Computed values

With DFT (r2SCAN), we obtain for Ti6Ir7Al16 (#225) a permittivity at 633 nm (ε1) of 0.51 and a permittivity at 633 nm (ε2) of 28.

With DFT (r2SCAN), we obtain for Ba3Mg2Ag2Au4 (P-3m1) a nearest neighbours (Mg–Au) of 2.67 Å, a nearest neighbours (Ag–Au) of 2.75 Å and a nearest neighbours (Ba–Au) of 3.40 Å.

With DFT (r2SCAN), we obtain for La2Ni9In (#65) a quadrupole coupling size (In) of 284 MHz and a highest NQR line (In) of 45.5 MHz.

Calculations on SnGeSe3 (#14) with r2SCAN+rVV10 yield an electron mass (along b) of 0.52 m_e, an electron mass (at 2° from [10−1]) of 0.60 m_e and an electron mass (along [101]) of 0.70 m_e.

Calculations on Rb3La2NdO6 (#12) with DFT (r2SCAN) yield a hole mass (at 12° from a) of 2.6 m_e, a hole mass (along b) of 3.4 m_e and a hole mass (at 12° from the normal to the ab plane) of 9.3 m_e.

Calculations on Ca2LaInO (P4/mmm) with DFT (r2SCAN) (remark: metallic, and in good metals electrons carry most of the heat) yield a bulk over shear modulus of 1.37, a longitudinal sound speed of 4.99 km/s, a transverse sound speed of 3.03 km/s, a mean sound speed of 3.35 km/s, a Debye temperature of 345 K and a minimum lattice thermal conductivity of 0.73 W/(m K).

Calculations on Ti3Rh2In3 (#189) with DFT (r2SCAN) yield a states at the Fermi level of 0.41 per eV per atom.

Calculations on YSc2AlC (#123) with DFT (r2SCAN) (remark: metallic, and in good metals electrons carry most of the heat) yield a bulk over shear modulus of 1.20, a longitudinal sound speed of 7.50 km/s, a transverse sound speed of 4.71 km/s, a mean sound speed of 5.19 km/s, a Debye temperature of 569 K and a minimum lattice thermal conductivity of 1.3 W/(m K).

Calculations on CaScB12 (#123) with DFT (r2SCAN) yield a nearest neighbours (B–B) of 1.62 Å, a nearest neighbours (Sc–B) of 2.99 Å and a nearest neighbours (Ca–B) of 3.01 Å.

Calculations on C10H24CuN4O14 (#2) with r2SCAN+rVV10 yield an energy above hull of 117 meV/atom, a cohesive energy of 4.44 eV/atom and a density of 1.83 g/cm³.

Calculations on Nb2RhPt (#123) with DFT (r2SCAN) yield a volume of 15.9 Å³/atom.

With DFT (r2SCAN), we obtain for MnAl3 (Pmmn) a field gradient Vzz (Mn) of 1.13 ×10²¹ V/m², a field gradient's asymmetry (Mn) of 0.24, a quadrupole coupling size (Mn) of 9.00 MHz and a highest NQR line (Mn) of 2.67 MHz.